Computed values

Crystal	System	Method	Remark	Solute-induced increase in specific grain boundary resistance [fΩ m²]	Resistance-area product [fΩ m²]	Mean reflection coefficient for electrons [%]	Landauer conductance divided by cross-sectional area [×10¹⁵ S/m²]
Mg at the Σ3 (111)[1-10] symmetric tilt grain boundary in bcc Mo	substituting for Mo, 1.45 solute atoms per nm²	LAK + Landauer transport	the same calculation in r2SCAN missed its lab check on pure metals' clean boundaries; may not be converged	0.027	0.834	49.2	0.5898